Simulation summary

Task: estimate the SevenNet-l3i5 (machine-learned potential) result for Mg2LaPt (space group Cmcm).
Answer: elastic Debye temperature 172.9 K

Task: estimate the PET-OMAD-S (machine-learned potential) result for Sn6Se5 (space group C2/m).
Answer: elastic Debye temperature 158.8 K